Calculated properties

Task: estimate the r²SCAN result for Te-doped β-Ga2O3 (C2/m, 4.17% of Ga sites substituted, 1.6×10²¹ cm⁻³) (periodic array of neutral dopants, site beside 6 O, at the undoped r2SCAN lattice, lowest competing form, site symmetry m) (remark: not checked against measurements).
Answer: energy relative to the preferred form with site symmetry m 0.06 eV, average Te nearest-neighbor distance 2.151 Å, shortest Te nearest-neighbor distance 2.050 Å, max. Te NN distance 2.277 Å and distance of Te from the ideal lattice position 0.09 Å

Task: estimate the PBEsol ΔSCF on r2SCAN+rVV10 geometries result for a surface O atom (bonded to H, and to Si of the adsorbate; 1.9 Å above the adsorbate-free surface's top heavy atom) beside reacted SiH3(NMe2) (split into C2H7NSi (on Ir and O), H (on Ir) and OH (with O from the slab, with no bond to the surface)) on p(2×2)-O/Ir(111) (0.25 ML, fcc hollow) (adsorbed at an areal density of 0.98/nm²) (remark: its lab check passed, but had no case like this; other products may be lower).
Answer: O 1s binding energy (referenced to the Fermi level, calibrated to one measured line) 531.29 eV

Task: estimate the rev-vdW-DF2 result for adsorbed cyclo[CH(SiH3)CHCHCHCH] on tetragonal MoSi2(110) with Mo/Si termination (remark: some starts fell apart, so it may be short-lived).
Answer: ΔZPE of adsorption -0.03 eV, Bader net charge Q_ads -1.63 e, ΔΦ (after minus before adsorption) at one adsorbate per 1.25 nm² -0.15 eV and upper end of the adsorbate's harmonic vibrational spectrum 3071 cm⁻¹

Q: What does harmonic transition-state theory on RPBE//rev-vdW-DF2 give for the reaction Co(tmeda)Cl2* → Co(tmeda)Cl* + Cl* on Co(0001) (tmeda: tetramethylethylenediamine) (remark: a bond is so stretched that an adsorbate may be little more than its pieces; the path may not begin at the reactant's pose; it probably has a faster way to split; no saddle was found on the path; further bonds break past the saddle)?
A: The log10 k_fwd (s⁻¹) at 200 °C is 12.3, the log10 k_fwd (s⁻¹) at 300 °C is 12.5 and the log10 k_fwd (s⁻¹) at 400 °C is 12.7.

Task: estimate the HISS result for interstitial H near the interface of pseudomorphic Ge on Si(001) (7.3 Å deep on the Ge side of interface 1, 2 Ge bonds for q = +1, 1 Ge bonds for q = -1, EF = E_VBM(Ge), μ from H2 molecules) (remark: one site in one model; a charge may be bound only by the small cell; not checked against measurements).
Answer: formation energy of the defect with charge q = 0 2.13 eV

Q: What does r2SCAN+rVV10 give for La:HfO2 in the antipolar Pbca phase, 6.25 cation% La, with compensating V_O on 1.56% of O sites (polar-phase (001) in-plane lattice, ε∥ = +2%, this phase in its lowest-energy epitaxial orientation, single quasirandom Hf30La2O63 supercell)?
A: The average QTAIM atomic charge of La is 2.14 e, the average QTAIM atomic charge of Hf is 2.73 e and the average QTAIM atomic charge of O is -1.37 e.

Task: estimate the DD-PBE0 on HSE06 geometries result for Re on Zn's site in wurtzite ZnO (space group P63mc) (charge +3, spin 1, about C3v symmetry, nucleus: Zn with 4 O at 1.95 to 2.09 Å, 3.46 Å from the atom with the most spin, mean of 3 alike) (remark: the isotropic part lacks core polarization).
Answer: ⁶⁷Zn Fermi contact parameter a 4.47 MHz and b(⁶⁷Zn) (hyperfine convention A∥ = a + 2b) 0.40 MHz

Q: What does G0W0@ωB97X-D3(BJ)//ωB97X-D3(BJ) give for gaseous GeH(NMe2)2 (name: bis(dimethylamido)hydridogermanium) (remark: not checked against measurements)?
A: The BE of occupied level 13 (levels counted from the highest, degeneracies grouped) is 15.3 eV, the BE of occupied level 14 (levels counted from the highest, degeneracies grouped) is 15.4 eV, the BE of occupied level 15 (levels counted from the highest, degeneracies grouped) is 15.8 eV, the BE of occupied level 16 (levels counted from the highest, degeneracies grouped) is 17.4 eV, the BE of occupied level 17 (levels counted from the highest, degeneracies grouped) is 20.0 eV and the BE of occupied level 18 (levels counted from the highest, degeneracies grouped) is 20.6 eV.

Q: What does LAK ΔSCF on r2SCAN geometries give for a Zn atom (neighbours O at 1.93, 1.93 and 2.06 Å; H at 1.74 Å; nearest metal Zn at 2.76 Å; 1.74 Å from the defect) at interstitial H (charge -1; as H on metal; nearest metals Zn at 1.7 Å, Zn at 1.8 Å, Zn at 2.3 Å, Zn at 2.4 Å and Zn at 2.7 Å) in amorphous ternary oxide containing gallium and zinc in a mole ratio of 1 to 1 (remark: not checked against measurements; a learned potential made the glass; usually not the lowest form at this charge; includes a lasting rearrangement of the glass; without the cell's charged background, about 0.2 eV higher per unit of positive charge)?
A: The Zn 2p chemical shift in binding energy, referenced to the average of all Zn sites in the defect-free film is 0.04 eV.

Task: estimate the rev-vdW-DF2 result for the reaction Si(CH3)3(OC(CH3)(CHC(CH3)(O)))* → Si(CH3)2(OC(CH3)(CHC(CH3)(O)))* + CH3* on Cu(111).
Answer: length of the breaking Si-C bond in the transition state 2.54 Å, imaginary frequency of the transition state (magnitude, rigid slab) 162 cm⁻¹, Bader charge on the adsorbate in the transition state (net) -0.02 e and ZPVE correction to the forward barrier height -0.07 eV

Q: What does r²SCAN give for diffusion of the pair of substitutional Cu and a vacancy on Al sites along the Σ5 (310)[001] symmetric tilt grain boundary in CsCl-type RhAl (remark: not checked against measurements)?
A: The migration activation energy Ea,m parallel to [001] is 1.32 eV, the migration activation energy Ea,m parallel to [1-30] is 4.49 eV, the minimum migration barrier over directions, relative to the bulk value is -1.16 eV and the migration barrier in the easiest direction minus the bulk's, plus the segregation energy is -1.45 eV.

Q: What does r²SCAN give for the Ti_Al defect in rhombohedral LaAlO3 (space group R-3c, no. 167) (charge +1, atom: Al with 6 O at 1.88 to 1.91 Å, 3.8 Å from the defect)?
A: The ground-state Bader charge of Al is 2.52 e and the Al Bader charge variation ΔQ with respect to the perfect lattice is 0.00 e.

Task: estimate the rev-vdW-DF2//r2SCAN+rVV10 result for the reaction Zn(C2H5)2(g) → ZnC2H5* + C2H5* (dissociative adsorption; ZnC2H5 goes to the N atom and C2H5 to the Al atom) at two bonded surface atoms (bare Al and bare N) on bare (11-20) face of AlN (simulation cell of area 1.07 nm²) (remark: not checked against measurements; the path is probably at a poor site).
Answer: E_rxn of the product vs. separated reactants -1.58 eV

Task: estimate the HISS result for an O vacancy holding one H in amorphous In-Ti oxide (In:Ti = 5:1) (Fermi level at the conduction band minimum (CBM), statistics over 11 possible electron trap sites) (remark: a learned potential made the glass; not checked against measurements; single trapped electrons weren't searched, and may be lower in hybrids).
Answer: fraction of sites with stable charge state +1 100 %

Q: What does optB88-vdW//rev-vdW-DF2 give for AlH3(N(CH3)3) adsorbed on Al-terminated Ni2Al3(10-11) (remark: the same calculation in rev-vdW-DF2 missed its lab check on binding energies)?
A: The harmonic ΔG_ads at 200 °C, 10 Pa is -0.62 eV, the harmonic ΔG_ads at 300 °C, 10 Pa is -0.34 eV and the harmonic ΔG_ads at 400 °C, 10 Pa is -0.06 eV.

Task: estimate the r2SCAN on r2SCAN+rVV10 geometries result for the adsorbed product of the step O-H* + TaCl5 → O-TaCl4* + HCl on OH-terminated amorphous Ta2O5 (4.7 OH nm⁻²) (adsorbed at an areal density of 0.79/nm²) (remark: one small patch, and a learned potential made the glass; the surface is metastable, as it has a lower form; the product may have lower forms).
Answer: vacuum level (VL) shift due to the adsorbate, referenced to the adsorbate-free surface 0.95 eV

Q: What does HSE06 ΔSCF on r2SCAN geometries give for the Au_Ge defect in Ge (at the measured lattice, charge +1, atom: Ge with 1 Au at 2.41 Å and 3 Ge at 2.44 Å, 2.4 Å from the defect) (remark: such values missed their lab check; the ground state's spin is unsure; one k-point can split like atoms by about 0.3 eV; less sure, as charge may have moved towards the hole)?
A: The Ge 2p XPS chemical shift relative to the defect-free host is -0.46 eV.

Task: estimate the LAK on r2SCAN geometries result for a Zn atom (bonded to 3 O; 3.23 Å from the defect) at interstitial H (charge -1; as a hydroxyl; nearest metals Ga at 2.4 Å, Ga at 2.7 Å, Ga at 2.7 Å, Zn at 2.7 Å and Zn at 2.7 Å) in amorphous In-Ga-Zn oxide (In:Ga:Zn = 1:3:2) (remark: such values missed their lab check; a learned potential made the glass; metals trap two of the electrons, and in HSE06 such forms are almost never as stable as charge +1; includes a lasting rearrangement of the glass).
Answer: C_Q(⁶⁷Zn) 49.8 MHz

Task: estimate the r²SCAN result for an O atom (bonded to 1 In and 3 Zn; 3.04 Å from the defect) at interstitial H (charge +1; as a hydroxyl; nearest metals Zn at 2.5 Å, Zn at 2.5 Å, Zn at 2.5 Å, Zn at 2.6 Å and Zn at 2.8 Å) in a-In–Ga–Zn–O with cation ratio In:Ga:Zn = 5:1:6 (remark: such values missed their lab check; a learned potential made the glass; includes a lasting rearrangement of the glass).
Answer: ¹⁷O QCC (C_Q) -1.25 MHz and η (EFG) 0.31

Task: estimate the r2SCAN+rVV10 result for GaN with dual cation substitution by Sr (12.5%) and Zr (12.5%) in the layered-hexagonal (h-BN-type) phase, layers held planar (relaxed lattice parameters and positions (zero stress), one Ga36Sr6Zr6N48 SQS, no configurational averaging) (remark: not checked against measurements).
Answer: a-axis length 3.480 Å and lattice constant c 4.778 Å

Task: estimate the rev-vdW-DF2 result for the reaction Al(CH3CH(CH2)CH3)* → Al* + CH3CH(CH2)CH3* on Al/Cu-terminated η2-CuAl(001) (axes b < c < a) (remark: this method puts whole depositions too far uphill).
Answer: surface reaction energy ΔE, each adsorbate in its own cell -0.25 eV

Task: estimate the ωB97X-D3(BJ) result for the reactant complex of the gas-phase protolysis Ru(OH)2Cl2 + H2O → Ru(OH)3Cl + HCl (singlet).
Answer: length of the Ru–Cl bond that is cleaved in the reaction 2.21 Å, bond order (Mayer) of the Ru–Cl bond broken on going from reactants to products 0.95, length of the H–O bond that is cleaved in the reaction 0.97 Å, bond order (Mayer) of the H–O bond broken on going from reactants to products 0.95, r_Ru–O (bond formed during the reaction) 2.18 Å and MBO(Ru–O) for the bond formed during the reaction 0.37

Task: estimate the rev-vdW-DF2 result for CH3CH2OH* on CH2CHCH2-precovered Rh(111), 3.0 CH2CHCH2 nm⁻² (A = 1.01 nm²) (remark: this method missed its lab check on clean surfaces).
Answer: energy of adsorption (negative = exothermic) -0.60 eV

Task: estimate the ωB97X-D3(BJ) result for the gas-phase reaction Mo(N(CH3)2)4 + cyclo[NHSiH2NHSiH2] → Mo(cyclo[NSiH2NHSiH2])(N(CH3)2)3 + HN(CH3)2 (second reactant: a molecular model of a silazane ring of two Si; surface modeled: silicon nitride).
Answer: r_Mo–N (new bond in product 1) 1.96 Å, Mayer bond order (MBO) of the newly formed Mo–N bond in the first product 0.84, q_Mo (Hirshfeld, product 1) 0.67 e, distance between the newly bonded H and N atoms in the second product 1.01 Å and second-product Mayer bond order for the newly created H–N bond 0.98

Task: estimate the r²SCAN result for an extra Y atom in amorphous AlN (charge +3, mean over cells' lowest sites) (remark: this method missed its lab check; a learned potential made the glass).
Answer: d_min(Y–X), X = any neighbouring atom 2.24 Å

Task: estimate the r²SCAN result for C migration by the interstitial mechanism in NbN (space group P-6m2) (at rest C takes a site of N and pushes that atom out, at the highest saddle for diffusion in three dimensions, C next to 3 Nb and 4 N) (remark: rough, from a coarse k-mesh).
Answer: Ω_rel 11.3 Å3

Q: What does r²SCAN give for the Rh_Ti defect in rutile (TiO2) (spin state with total moment 3 μB for defect charge +2 and 2 μB for defect charge +1) (remark: depends on the cell's size; such values missed their lab check)?
A: The effective phonon energy at charge +2, +2/+1 configuration coordinate is 31 meV, the energy released on relaxing charge state +1 from the equilibrium geometry of charge state +2 to its own is 0.68 eV, the dimensionless Huang–Rhys coupling constant S for the defect relaxing in charge state +1 from its charge +2 geometry is 17, the effective phonon energy at charge +1, +2/+1 configuration coordinate is 30 meV and the photoluminescence linewidth at 0 K for recombination of a conduction-band electron with the defect in charge state +2 is 0.46 eV.

Q: What does r2SCAN+rVV10 give for a bilayer of α-In2Se3-type In2Te3 (fourfold side up) on α-In2Se3-type In2Te3 (fourfold side down) in AbBcA BcAaB stacking (stacking order: bottom → top, anions: uppercase) (remark: not checked against measurements; a layer's own planes slip at some shifts, so it may keep its form only by symmetry)?
A: The top of the valence band at 0.33 of the distance from Γ to M referred to the vacuum level above is -4.740 eV, the contribution of layer 1 from the bottom to the valence band maximum is 50 %, the contribution of layer 2 from the bottom to the valence band maximum is 50 %, the Γ-valley conduction band edge Ec relative to the vacuum level on the upper side is -3.915 eV, the layer-resolved CBM weight (layer 1, numbered bottom to top) is 50 % and the layer-resolved CBM weight (layer 2, numbered bottom to top) is 50 %.

Q: What does ωB97M-V//r2SCAN+rVV10 give for the reaction MgCl2* + N2H4(g) → MgCl2(N2H4)* at a top Mg atom (originally bonded to 5 O) on clean MgO(100) (cell area 1.41 nm²) (remark: not checked against measurements; a state may be metastable)?
A: The reaction energy ΔE for taking up the ligand is -1.14 eV.

Q: What does r²SCAN give for the Na_i defect in hexagonal ZrB2 (space group P6/mmm, no. 191)?
A: The Bader charge on Na is 0.67 e, the magnetic moment on the Na atom is 0 μB, the Ω_rel is 16.5 Å3, the shortest Na-B interatomic distance is 2.07 Å and the shortest Na-Zr interatomic distance is 2.15 Å.

Q: What does HSE06 on r2SCAN geometries give for a Ga atom (bonded to 4 O at 1.81 to 1.90 Å) in a-In–Ga–Zn–O with cation ratio In:Ga:Zn = 2:1:3 (undefected host, quenched structure no. 5) (remark: such values missed their lab check; a learned potential made the glass)?
A: The ⁷¹Ga quadrupole coupling constant (C_Q) is 19.9 MHz.

Task: estimate the r2SCAN+rVV10 result for a C atom (bonded to 3 H and Zn; one of 2 alike) of intact adsorbed ZnMe2 on clean Ru(0001) surface (adsorbed at an areal density of 0.99/nm²) (remark: at best metastable, as a reacted form is lower).
Answer: minimum C–H bond length 1.09 Å, max. C-H bond distance 1.10 Å, C-Zn bond distance 1.98 Å and height above the topmost non-hydrogen atom of the adsorbate-free surface 2.7 Å